CaAl$_2$As$_2$ (calcium aluminum arsenide) in R$\bar{3}$m, No. 166 by HLE17 → directionally averaged hole effective mass (harmonic mean) 0.227 m_0
Sr$_3$BN$_3$ in P4/mmm, No. 123 by DFT-PBEsol (remark: doubtful) → directionally averaged hole effective mass (harmonic mean) 0.553 m_0
MgCdO2 in R3m by mBJ (remark: doubtful) → directionally averaged hole effective mass (harmonic mean) 1.345 m_0
BaLaScHfO6 in R3 by OFR2 → directionally averaged hole effective mass (harmonic mean) 2.087 m_0
CoIr$_3$Sb$_4$TeSe$_3$ in R3, No. 146 by MS2 → directionally averaged hole effective mass (harmonic mean) 0.394 m_0
TiSi$_2$C$_3$ in Imm2, No. 44 by DFT (LDA) (remark: doubtful) → directionally averaged hole effective mass (harmonic mean) 1.412 m_0
Cs2PdCl4 in P4/mmm by optB88-vdW (remark: doubtful) → directionally averaged hole effective mass (harmonic mean) 4.521 m_0
SrCd$_2$C$_3$N$_6$ in C2/m, No. 12 by DFT-r2SCAN → directionally averaged hole effective mass (harmonic mean) 1.247 m_0, arithmetic mean of the Voigt and Reuss shear moduli 20.12 GPa, aggregate Young's modulus Y (VRH) 55.90 GPa, highest phonon frequency at q = 0 for the cell used in the calculation 2080 cm-1, formation energy referenced to the R$\bar{3}$m phases of CdCN$_2$ and SrCN$_2$ 5.441 meV/atom, VRH Poisson's ratio 0.389